Calculations on La2Pd (Pnma) with r2SCAN yield an absorptive part of the interband relative permittivity at 0.5 eV of 79, an absorptive part of the interband relative permittivity at 0.75 eV of 46, an absorptive part of the interband relative permittivity at 1 eV of 30, an absorptive part of the interband relative permittivity at 1.25 eV of 33, an absorptive part of the interband relative permittivity at 1.5 eV of 31 and an absorptive part of the interband relative permittivity at 2 eV of 17.